Simulation summary

## La$_2$RuPd (space group Fm$\bar{3}$m), (110) slab, t$_{film}$ = 7.5 Å
mBEEF results
vacuum work function: 3.16 eV

## Mg$_6$Ir$_2$Ag (space group P$\bar{3}$m1), (11$\bar{2}$0) slab, t$_{film}$ = 6.8 Å
LDA results
vacuum work function: 3.64 eV

## YbAuSb, (10$\bar{1}$0) slab, approx. thickness 8 Å, Pd instead of the outermost Au
r2SCAN results
vacuum work function: 4.75 eV

## Ba3LaO4 (space group C2/m), (010) surface, 5.7 Å film
r²SCAN+D3(BJ)-ATM results
vacuum work function: 2.34 eV

## AuZnGe (space group F$\bar{4}$3m), (110) slab, t$_{film}$ = 6.4 Å
optPBE-vdW results
vacuum work function: 4.67 eV

## Ag$_3$Te$_2$ (space group P$\bar{4}$2$_1$m), (101) slab, t$_{film}$ = 8.3 Å
HSE03 results
vacuum work function: 5.50 eV

## Mg$_4$MnPd$_5$ (space group P4/mmm), (110) slab, t$_{film}$ = 4.3 Å
HSE12s results
remark: not the ground state; doubtful
vacuum work function: 3.88 eV

## TaIrSi (space group Pnma), (001) slab, t$_{film}$ = 3.6 Å
HSE12s results
vacuum work function: 4.19 eV

## MgAg$_3$Ga$_3$, (10$\bar{1}$1) slab, thickness ≈ 13 Å, indices referred to the ordered cell, Zn substituted for the outermost Ag
HSE06 results
vacuum work function: 4.15 eV

## VTaO$_4$ (space group P2$_1$/c), (001) slab, t$_{film}$ = 7.5 Å
PBEsol results
vacuum work function: 4.15 eV

## Ba$_2$SrAg (space group Pnma), (100) slab, t$_{film}$ = 8.5 Å
HLE17 results
vacuum work function: 2.36 eV

## NiTe (space group I4/m), (100) surface, 9.0 Å film
r2SCAN results
vacuum work function: 4.57 eV

## Co$_5$Pd (space group P$\bar{3}$m1), (10$\bar{1}$0) slab, t$_{film}$ = 13.1 Å
r2SCAN results
vacuum work function: 4.62 eV

## SrNiIn4 (space group Cmcm), (110) surface, 4.3 Å film
r²SCAN+rVV10 results
vacuum work function: 3.69 eV

## SrPd$_2$Ga (space group P6$_3$/mmc), (10$\bar{1}$0) slab, t$_{film}$ = 11.3 Å
r²SCAN+SOC results
vacuum work function: 3.30 eV

## Mg2Ru2P (space group P4/mbm), (100) surface, 9.0 Å film
r²SCAN+SOC results
vacuum work function: 3.55 eV

## BaSrPt (space group F-43m), (110) surface, 21.0 Å film
r²SCAN+SOC results
remark: doubtful
vacuum work function: 2.35 eV

## Ti$_3$Nb$_2$Ru$_5$ (space group P4/mmm), (110) slab, t$_{film}$ = 4.3 Å
SOGGA results
vacuum work function: 4.35 eV

## HfTiMoNi, (110) slab, approx. thickness 9 Å, Pt instead of the outermost Ni
HISS results
vacuum work function: 4.59 eV

## CuNiO2, (100) film, about 7 Å thick (on the ordered crystal's own axes), with Li for the outermost Cu
BEEF-vdW results
vacuum work function: 5.05 eV

## Nb$_4$AlC$_2$As (space group P$\bar{6}$m2), (11$\bar{2}$0) slab, t$_{film}$ = 4.8 Å
HSE12s results
vacuum work function: 3.90 eV

## CaCuIn2 (space group Cmcm), (010) surface, 16.0 Å film
vdW-DF3-opt1 results
vacuum work function: 3.16 eV

## Au5Cu, (100) film, about 10 Å thick, with Li for the outermost Au
r2SCAN results
vacuum work function: 2.79 eV

## RhPdZnAl (space group P4mm), (110) surface, 8.5 Å film
PBEsol results
vacuum work function: 4.90 eV

## Cr$_4$SnS$_8$ (space group F$\bar{4}$3m), (110) slab, t$_{film}$ = 10.6 Å
TM results
vacuum work function: 4.96 eV

## V$_2$Mo$_{13}$ (space group P$\bar{1}$), (110) slab, t$_{film}$ = 8.3 Å
BLYP results
vacuum work function: 3.05 eV

## Pt$_7$SnSb$_2$ (space group I4/mmm), (100) slab, t$_{film}$ = 5.9 Å
HSE06 results
vacuum work function: 4.73 eV

## Ag$_3$Zn$_4$Al$_4$ (space group P$\bar{1}$), (100) slab, t$_{film}$ = 14.1 Å
HSEsol results
vacuum work function: 4.39 eV

## LaNiCu$_2$ (space group R3m), (11$\bar{2}$0) slab, t$_{film}$ = 4.1 Å
vdW-DF3-opt1 results
vacuum work function: 3.71 eV

## V$_2$NbTa$_2$C$_5$ (space group I4/mmm), (110) slab, t$_{film}$ = 6.5 Å
optB88-vdW results
vacuum work function: 3.79 eV

## Fe$_3$Ga$_2$ (space group R$\bar{3}$m), (10$\bar{1}$1) slab, t$_{film}$ = 6.7 Å
HSE12 results
vacuum work function: 4.22 eV

## TaTcIrAl (space group F$\bar{4}$3m), (110) slab, t$_{film}$ = 10.9 Å
HSE06 results
vacuum work function: 4.65 eV